Simulation summary

At the MACE-MPA-0 (machine-learned potential) level, Pb$_2$CGe (space group P$\bar{4}$m2) shows a single-crystal elastic constant C44 of 23.17 GPa, a ν$_{VRH}$ of 0.357, a longitudinal wave speed c$_L$ in a polycrystal of 3.058 km/s, a transverse acoustic velocity v$_T$ in polycrystalline form of 1.442 km/s and a Debye temperature Θ$_D$ from the average sound velocity of 165.3 K.
At the PET-OMat-S (machine-learned potential) level, FeCoB$_2$ (space group I$\bar{4}$m2) shows a single-crystal elastic constant C44 of 168.3 GPa.